Simulation summary

At the GGA-PBEsol level, a Bi substitutional on Ga in monoclinic Ga$_2$O$_3$ (octahedral Ga site, neutral charge state) shows an on-site IFC of Bi (softest axis) of 13.7 eV/Å², an intermediate principal value of the onsite force-constant tensor Φ$_{ii}$ of the bismuth atom of 18.3 eV/Å² and an on-site force constant of Bi along the stiffest direction of 21.0 eV/Å².